DFT results

Task: estimate the r2SCAN result for CaScPt₂Ga₄ in Amm2, no. 38.
Answer: absorption of a small sphere in water (400 to 700 nm) 17 μm²/μm³ and absorption of a small sphere in water (700 to 1350 nm) 6.1 μm²/μm³

Task: estimate the r2SCAN result for LaAuZn₁₁ in C2/m, no. 12.
Answer: absorption of a small sphere in water (400 to 700 nm) 11 μm²/μm³ and absorption of a small sphere in water (700 to 1350 nm) 3.3 μm²/μm³